DFT results

With r2SCAN+D3(BJ)-ATM+SOC, we obtain for Ca substituting for Mg (site 2 of 2) in Mg2ScWO6 (space group R3) (1 in 8) an average DOS within approximately ±0.4 eV of the Fermi level of 0.469 states/eV per atom.
With HISS, we obtain for an Au_Ag center in AgPdLa₂Ge₂ (space group P6̄m2) (with 25% gold) (remark: doubtful) an average DOS within approximately ±0.4 eV of the Fermi level of 0.358 states/eV per atom.
With OFR2, we obtain for AlWTa₂ (space group P4/mmm) an average DOS within approximately ±0.4 eV of the Fermi level of 0.570 states/eV per atom.
Calculations on ordered In₀.₅Ga₂.₅S₄ (space group P2/m) with BEEF-vdW yield an average DOS within approximately ±0.4 eV of the Fermi level of 0.213 states/eV per atom and a mixing energy relative to In₃S₄ and Ga₃S₄ in the R3̄m structure of 11.40 meV atom⁻¹.
Calculations on a Cd_Mg center in Zn₃LaMg₂ (space group P6/mmm) (sublattice concentration 1/12) with HSE06 yield an average DOS within approximately ±0.4 eV of the Fermi level of 0.351 states/eV per atom.
Calculations on a Ca_Mn center in Sn₂Mn (space group I4/mcm) (with 12.5% calcium) with r²SCAN yield an average DOS within approximately ±0.4 eV of the Fermi level of 0.548 states/eV per atom, a spin polarization near E_F of -22.71 %, a net spin magnetic moment per cell of 19.19 μ_B and a largest atomic spin magnetic moment of 3.533 μ_B.
Calculations on Ni7AgB4 (space group Immm) (close pair) with HSE06 yield an average DOS within approximately ±0.4 eV of the Fermi level of 0.352 states/eV per atom.
Calculations on a Sc_Sr center in IrLaCa₂Sr (space group P4/mmm) (with 25% scandium) with BLYP yield an average DOS within approximately ±0.4 eV of the Fermi level of 0.839 states/eV per atom.
Calculations on AlNi₇ (space group Fm3̄m) with r2SCAN+rVV10 yield an average DOS within approximately ±0.4 eV of the Fermi level of 0.962 states/eV per atom, a spin polarization near E_F of -61.06 % and a largest atomic spin magnetic moment of 0.824 μ_B.
Calculations on a Ni_Pt center (site 3 of 4) in AuPd₂Pt₉ (space group P4/mmm) (sublattice concentration 1/36) with r²SCAN yield an average DOS within approximately ±0.4 eV of the Fermi level of 1.306 states/eV per atom, a spin polarization near E_F of -10.41 % and a largest atomic spin magnetic moment of 1.138 μ_B.
With r2SCAN+SOC, we obtain for a neutral Ge vacancy in Rh3Ge2 (space group P-3m1) (30-atom cell) (remark: doubtful) an average DOS within approximately ±0.4 eV of the Fermi level of 0.425 states/eV per atom.
Calculations on a V_Ag⁰ center in CuAg₄ (space group C2/m) (supercell of 30 atoms) with r2SCAN+D4 yield an average DOS within approximately ±0.4 eV of the Fermi level of 0.266 states/eV per atom.
With PBEsol, we obtain for Mg4PtCu (space group I422) an average DOS within approximately ±0.4 eV of the Fermi level of 0.397 states/eV per atom.
With AM05, we obtain for MoSn3S4Te4 (space group Cm) an average DOS within approximately ±0.4 eV of the Fermi level of 0.502 states/eV per atom.
With PBEsol, we obtain for a C_N center (site 1 of 3) in Al₅InN₃P₃ (space group P3m1) (sublattice concentration 1/12) an average DOS within approximately ±0.4 eV of the Fermi level of 0.060 states/eV per atom.
Calculations on Pd₃Se₄ (space group C2/m) with rVV10 yield an average DOS within approximately ±0.4 eV of the Fermi level of 0.466 states/eV per atom.
With PBEsol, we obtain for a neutral Ni vacancy (9-fold site) in Pt3Ni3Ge4 (space group Amm2) (30-atom cell) an average DOS within approximately ±0.4 eV of the Fermi level of 0.407 states/eV per atom.
With r²SCAN, we obtain for AuPd₅Sb (space group P4/mmm) an average DOS within approximately ±0.4 eV of the Fermi level of 0.505 states/eV per atom.
Calculations on Ta6VMo5C2N6 (space group Cm) (far pair) with HSE06 yield an average DOS within approximately ±0.4 eV of the Fermi level of 0.341 states/eV per atom.
With BLYP, we obtain for Cr₂MnTeO₈ (space group Cmmm) (remark: not the ground state) an average DOS within approximately ±0.4 eV of the Fermi level of 0.321 states/eV per atom, a spin polarization near E_F of 34.10 % and a largest atomic spin magnetic moment of 2.552 μ_B.
Calculations on a Pb_Ge center in Al₃PtMg₃Ge₂ (space group P6̄2m) (sublattice concentration 1/6) with PBEsol yield an average DOS within approximately ±0.4 eV of the Fermi level of 0.218 states/eV per atom.
Calculations on BaAg6P2 (space group P4/mmm) with SG4 yield an average DOS within approximately ±0.4 eV of the Fermi level of 0.296 states/eV per atom.
With MS1, we obtain for PdIr₂Y₃ (space group Cmmm) an average DOS within approximately ±0.4 eV of the Fermi level of 0.422 states/eV per atom.
Calculations on a Cl_Se center (site 1 of 2) in Pt₂TiS₂Se₄ (space group P3̄m1) (sublattice concentration 1/16) with rVV10 yield an average DOS within approximately ±0.4 eV of the Fermi level of 0.470 states/eV per atom.